DFT results

Formula & Symmetry & Method & Result \\
\hline
Au2 Ti3 V3 & Pmm2, orthorhombic & DFT (r2SCAN) & shortest Ti–Ti distance 2.49 angstrom; nearest-neighbour bond length d(Ti–V) 2.49 angstrom; shortest V–V distance 2.49 angstrom; nearest-neighbour bond length d(Ti–Au) 2.77 angstrom; nearest-neighbour bond length d(V–Au) 2.77 angstrom \\
Al2(AsO4)(OH)3 & C2/m & DFT (r2SCAN) & nearest-neighbour bond length d(H–O) 0.97 angstrom; nearest-neighbour bond length d(As–O) 1.67 angstrom; nearest-neighbour bond length d(Al–O) 1.76 angstrom \\
Ca4Au5Ge2 & P2/m & DFT (r2SCAN) & shortest Ge–Ge distance 2.44 angstrom; nearest-neighbour bond length d(Au–Ge) 2.60 angstrom; shortest Au–Au distance 2.79 angstrom; nearest-neighbour bond length d(Ca–Au) 3.01 angstrom \\
Au4 Ga2 Zr1 & R-3m, rhombohedral & DFT (r2SCAN) & nearest-neighbour bond length d(Au–Ga) 2.60 angstrom; nearest-neighbour bond length d(Zr–Au) 2.90 angstrom \\
Cu2 F9 Ni1 Tl3 & P-3m1, trigonal & r²SCAN+U & nearest-neighbour bond length d(Cu–F) 2.03 angstrom; nearest-neighbour bond length d(Ni–F) 2.04 angstrom; nearest-neighbour bond length d(Tl–F) 2.88 angstrom \\
Ba6 Hg1 I2 Te3 & C2/m, monoclinic & r²SCAN+rVV10 & nearest-neighbour bond length d(Ba–Te) 3.43 angstrom; nearest-neighbour bond length d(Ba–Hg) 3.45 angstrom; nearest-neighbour bond length d(Ba–I) 3.58 angstrom \\
Co4 Fe3 & Cm, monoclinic & DFT (r2SCAN) & nearest-neighbour bond length d(Fe–Co) 2.42 angstrom \\
Au1 Cl12 Mn5 & C2/m, monoclinic & r²SCAN+U+rVV10 & nearest-neighbour bond length d(Au–Cl) 2.42 angstrom; nearest-neighbour bond length d(Mn–Cl) 2.49 angstrom \\